Simulation summary

Within r2SCAN, InSb₂Se(0 1 0) in P1̄ (film thickness 13.9 Å) is found to have a surface energy of 0.05 J/m2.
Within r2SCAN, AgRa₂ReS₅O in I4mm is found to have a density of states within about 0.4 eV of the Fermi level of 0.617 states/eV per atom and an energy of mixing from AgRa2ReO6 and AgRa2ReS6 in the Fm-3m structure of -13.39 meV/atom.
A 2D sheet of TaPdNiTe₃ in P2₁/m (1-layer-thick film) was studied in PBEsol+DMFT, where its computed band gap equals 0.00 eV.
Within Hartree-Fock, Ca₂PtO₄ in Cmmm is found to have a computed widest gap near the Fermi level of 12.27 eV and a computed gap between filled and empty levels of 12.27 eV.
Within HSE06, the neutral gallium vacancy (V_Ga) in MgGaAlO₄ in C2/m (simulation box of 42 atoms) is found to have a computed widest gap near the Fermi level of 3.953 eV, a computed gap between filled and empty levels of 0.533 eV, a net spin moment of the cell of 3 μB and a largest spin moment on one atom of 0.654 μB.
Within HSE06, AgVF₆ in C2/m is found to have a computed band gap of 2.08 eV.
Within HSE06, Mn substituting for Ni (site 2 of 4) in Sc3Ni7P4 in C2/m (1 in 14) (remark: doubtful: the cells may be in different spin or electronic states, so their differences needn't come from the stated change) is found to have a substitution energy of -0.06 eV.
Cadmium substituting for tin (Cd_Sn) in A15 Ta₃Sn (site fraction 1/8) was studied in PET-MAD-S 1.6 (machine-learned potential), where its substitution energy equals 1.58 eV.
Within HSE06, a neutral Mo vacancy in MoRu4Al3 in I4/mmm (32-atom cell) (remark: doubtful) is found to have a density of states within about 0.4 eV of the Fermi level of 0.436 states/eV per atom.
TaMnFeSn(1 1 0) in F4̄3m (film thickness 6.4 Å) was studied in r2SCAN+rVV10, where its largest spin moment on one atom equals 3.826 μB.
A 2D sheet of diphosphorus trisulfide in Pmn2₁ (3 ML) was studied in HSE06+D3, where its electron affinity equals 3.28 eV.
Hf₄GaSnN₂ in P6̄m2 was studied in r2SCAN, where its volume equals 16.0 Å³/atom.
Within PET-OMat-S (machine-learned potential), NaYTl2Cl6 in R-3 is found to have a formation energy of -1.89 eV/atom.
Ir₂PdNi(112̄0) in R3̄m (film thickness 5.4 Å) was studied in r2SCAN, where its work function equals 5.08 eV.
Mn₂ZrSe₄ in P1̄ was studied in r2SCAN, where its net magnetic moment equals 1.40 μB/atom.
Within SevenNet-l3i5 (machine-learned potential), cadmium substituting for gallium (Cd_Ga) (site 1 of 2) in In₃Ga₂AlN₆ in R3 (site fraction 1/4) is found to have a substitution energy of 2.13 eV.
Within PBEsol, SrPt₂GaGe in P4/nmm is found to have a density of states within about 0.2 eV of the Fermi level of 0.568 states/eV per atom.
V₂W₃N₅ in Cm was studied in SCAN, where its density of states within about 0.4 eV of the Fermi level equals 0.500 states/eV per atom.
A neutral strontium self-interstitial (Srᵢ) in SrRuAlO₆ in P312 (relative to the pure elements, supercell of 27 atoms) was studied in r2SCAN, where its formation energy equals -5.48 eV.
Within r2SCAN, Na₅PO₄Te in P4/nmm is found to have a formation energy of -1.99 eV/atom.
The neutral aluminum vacancy (V_Al) in Cu₄Al₃ in R3̄ (simulation box of 28 atoms) was studied in r2SCAN, where its mean outward shift of the defect site's first shell of neighbours equals -0.089 Å and its largest shift of a host atom equals 0.312 Å.
Within LDA, a neutral arsenic self-interstitial (Asᵢ) in Pb₄AsI₅ in P1̄ (relative to the pure elements, supercell of 30 atoms) (remark: doubtful: it includes the strain energy of another functional's geometry) is found to have a formation energy of 0.80 eV.
BaIrPdO₆ in P312 was studied in PBEsol, where its transverse speed of sound in a polycrystal equals 2.256 km/s and its elastic Debye temperature equals 306.5 K.
A 2D sheet of Bi₅SbS₂Te₇ in Cm (2 ML) was studied in HSE06+D3(BJ), where its computed smallest direct gap equals 1.141 eV and its hole mass (harmonic mean over directions) equals 1.241 m_e.